1. Cd1 Mg1 S1 Te1 in Pmm2, No. 25, -1.5% (001) biaxial strain: GGA-PBEsol theoretical band gap 0.97 eV
2. MgBeZn4Te6 in P3m1: HSE theoretical band gap 2.46 eV
3. Cd1 Se1 in P3_121, No. 152: HISS (remark: doubtful) theoretical band gap 1.28 eV [experimental value: Cd1 Se1 (phase not stated): band gap = 1.73 eV (bulk (large) crystals)]
4. Co1 Mn2 Zn1 in P4mm, No. 99: r²SCAN theoretical band gap 0.00 eV
5. Ir1 Pd1 in R-3m, No. 166: GGA-PBEsol theoretical band gap 0.00 eV
6. F6 Mg1 Zr1 in Fm-3m, No. 225: HSE theoretical band gap 9.17 eV
7. Br4 Sn1 Sr1 in P2/m, No. 10: DFT-LDA theoretical band gap 2.40 eV
8. Hf3 In1 Mn2 in Cmmm, No. 65: HISS theoretical band gap 0.00 eV
9. Cu2 Sr1 Te2 in I4/mmm, No. 139, +2.4% strain along [100], no Poisson relaxation: r²SCAN theoretical band gap 0.68 eV
10. H1 I1 N2 Sr4 in R-3m, No. 166: PBE0+SOC theoretical band gap 3.60 eV
11. TiAl in Pmma: HSE theoretical band gap 0.00 eV [experimental value: TiAl (phase not stated): band gap = 0 eV (metallic, no gap)]
12. Hg1 O3 Sr2 in R-3m, No. 166, constrained to the Ba2HgO3 lattice: r²SCAN0 theoretical band gap 4.23 eV